vacuum-separated HfO$_2$ (001) slab containing 6 cation layers and constructed from the monoclinic structure (space group P21/c), 2×1 cell, bare, doped with 1 La for Hf and 1 interstitial H per 53 Å² cell, dopants in the outermost cation layer by r2SCAN on r2SCAN+rVV10 geometries (remark: not checked against measurements) -> energy to dissolve hexagonal La$_2$O$_3$ along with H$_2$O in the host and precipitate monoclinic HfO$_2$ -2.445 eV per La, dopant-induced shift in the vacuum-level step ΔE$_{vac}$ (dopant side minus far side) -1.10 eV